crystal  space group  system  functional  remark  result  experimental value
CsV3O8  P21/m  -  r²SCAN+U  -  bulk modulus B_0 32 GPa  -
trirutile iron tellurate  -  -  r²SCAN+U  -  largest site-resolved magnetic moment 4.02 μB; spontaneous magnetization 0.00 T; energy of the lowest non-ferromagnetic order relative to the ferromagnetic state -85 meV per magnetic atom  ordered moment = 4.19 μB (for Fe, 4.2 K)
Ir1 La1 Nd1 O6 Rh1  R3, rhombohedral  -  DFT-r2SCAN  -  density ρ 9.09 g/cm^3; energy relative to the most stable decomposition products 63 meV/atom  -
KTaSb2O6  Pmm2  -  DFT-r2SCAN  -  formation enthalpy -2.12 eV/atom  -
Ag6 Al4 Ba1 Ge2 O12  C2/m, monoclinic  -  DFT-r2SCAN  -  bulk modulus B_0 132 GPa  -
Au2Be  Pnnm  (101) surface  DFT-r2SCAN  -  E_vac − E_F 4.92 eV  -
Be1 C1 P2  I-42d, tetragonal  (114) slab  r²SCAN+rVV10  -  E_surf 1.44 J m-2  -
Ba1 Rb1 Sb1  Pnma, orthorhombic  -  DFT-HSE06  -  theoretical band gap 1.72 eV  -
Fe3 Ni2  I4/mmm, tetragonal  -  DFT-r2SCAN  the magnetic order is undecided  largest site-resolved magnetic moment 2.95 μB; spontaneous magnetization 2.00 T; absolute spin polarisation at the Fermi level 71 %; energy of the lowest non-ferromagnetic order relative to the ferromagnetic state 2 meV per magnetic atom  Fe0.6Ni0.4 (alloy, Fm-3m): ordered moment = 2.44 μB (polycrystal, for Fe, 298 K, disordered, neutron scattering); Fe0.6Ni0.4 (alloy, L1_0, P4/mmm): saturation magnetisation = 1.847 T (film, partially ordered, alternate monolayer deposition)
As2 Co2 Cs1  I4/mmm, tetragonal  -  DFT-r2SCAN  -  magnetic moment per atom 0.00 μB per atom  -
As4S4 (tetraarsenic tetrasulfide)  C2/c, monoclinic  temperature: 600, bands: hse06, doping: 21  Boltzmann transport at a constant relaxation time (r²SCAN's bands fitted to HSE06's, with spin-orbit coupling)  -  thermopower at 600 K for electron doping of 10²¹ cm⁻³ within the constant scattering time approximation -146 μV K⁻¹; electron conductivity effective mass at n = 10²¹ cm⁻³ and 600 K 1.98 m_e; Fermi surface complexity factor at an electron concentration of 10²¹ cm⁻³ and 600 K 1.8; doping-optimized n-type power factor at 600 K for a 10 fs scattering time 32.4 μW/(cm K²); n-type PF_max (best axis, 600 K, τ = 10 fs) 39.3 μW/(cm K²); n-type power factor anisotropy at 600 K (best-axis peak over worst-axis value at the same doping) 2.0  -
Li2 Mg1 Nb2 O8 Ta2  P2/m, monoclinic  -  DFT-r2SCAN  -  density ρ 7.73 g/cm^3; energy relative to the most stable decomposition products 28 meV/atom; cohesive energy E_c 6.41 eV/atom  -